Computed values

At the RPBE+D3 level, a sheet of BiSbSeTe2 (+3.2% uniaxial strain in its plane, at right angles to a shortest lattice vector) shows a harmonic mean of the directional hole effective masses of 0.505 m₀, an energy relative to the unstrained structure of 5.910 meV atom⁻¹ and a 2D uniaxial stress σ (positive in tension) of 1.940 N/m.
According to LAK, CaPt₃O₆ [Cmmm] (remark: doubtful) has a harmonic mean of the directional hole effective masses of 1.003 m₀.
At the DFT (PBEsol) level, SnGe2SiO8 [Cmm2] shows a harmonic mean of the directional hole effective masses of 1.351 m₀.
At the DFT (LDA) level, WMo₃Se₃Te₅ [P3m1] (+3.38% shear deformation between [11̄00] and [0001]) (remark: doubtful) shows a harmonic mean of the directional hole effective masses of 2.367 m₀.
According to DFT (PBE), scheelite lanthanum niobate (remark: doubtful) has a harmonic mean of the directional hole effective masses of 2.230 m₀.
At the DFT (PBE) level, ZrSiC₂ [Cm] shows a harmonic mean of the directional hole effective masses of 1.626 m₀.
According to DFT (PBE), SiO2 [Pna21] (+1.5% uniaxial strain along [001]) (remark: doubtful) has a harmonic mean of the directional hole effective masses of 3.140 m₀.
At the mBJ level, GaAl₅P₂Sb₄ [Cm] shows a harmonic mean of the directional hole effective masses of 0.323 m₀.
At the DFT (PBE) level, LiCuHgI4 [P222] shows a harmonic mean of the directional hole effective masses of 0.796 m₀, an arithmetic mean of the Voigt and Reuss shear moduli of 6.35 GPa and a VRH Young's modulus of 16.44 GPa.
At the DFT (LDA) level, Sc₃InN₄ [Cmmm] ((001) biaxial strain, ε∥ = +2.4%, ε⊥ = 0) shows a harmonic mean of the directional hole effective masses of 0.348 m₀, an energy relative to the unstrained structure of 20.95 meV atom⁻¹ and a half-trace of the in-plane stress tensor (compression negative) of 11.54 GPa.
At the DFT (PBE) level, CuPt-ordered Ga₂PAs (ε_biax = +1.5% in the (0001) plane) shows a harmonic mean of the directional hole effective masses of 0.102 m₀, an energy relative to the unstrained structure of 4.687 meV atom⁻¹ and a half-trace of the in-plane stress tensor (compression negative) of 2.298 GPa.
According to DFT (PBEsol), InAl2P2As [P3m1] has a harmonic mean of the directional hole effective masses of 0.224 m₀.
At the DFT (LDA) level, Tl₃BiSe₃ [R3m] shows a harmonic mean of the directional hole effective masses of 0.390 m₀.
According to DFT (PBE), W₃MoO₁₂ [Pmm2] (ε_biax = +1.5% in the (001) plane) (remark: doubtful) has a harmonic mean of the directional hole effective masses of 1.732 m₀.
At the DFT (PBE) level, Cs₂BrI [P4/mmm] (remark: doubtful) shows a harmonic mean of the directional hole effective masses of 1.365 m₀.
According to DFT (PBE), Ge₃Si₃N₈ [R3] (remark: doubtful) has a harmonic mean of the directional hole effective masses of 1.517 m₀.
According to DFT (PBEsol), zinc aluminate spinel [Fd3̄m] (remark: doubtful) has a harmonic mean of the directional hole effective masses of 0.863 m₀.
At the DFT (PBEsol) level, K₃BaSe₂I [P4/mmm] (remark: doubtful) shows a harmonic mean of the directional hole effective masses of 0.544 m₀.
According to DFT (PBE), Li₂TaNbO₆ [P4/m] (at a pressure of 10 GPa) has a harmonic mean of the directional hole effective masses of 1.810 m₀.
According to revPBE, Pb₄SSeTe₂ [P3m1] has a harmonic mean of the directional hole effective masses of 0.650 m₀.
At the SCAN level, Ga₂Al₂SbAs₃ [P4̄m2] shows a harmonic mean of the directional hole effective masses of 0.160 m₀.
According to DFT (PBE), monoclinic indium niobate (+5.4% shear deformation between [001] and [010]) (remark: doubtful) has a harmonic mean of the directional hole effective masses of 2.117 m₀.
At the DFT (LDA) level, Sc₄InN₅ [R3̄m] shows a harmonic mean of the directional hole effective masses of 0.376 m₀.
According to PBEsol+D3, Al2TeO6 [Cmmm] has a harmonic mean of the directional hole effective masses of 2.490 m₀.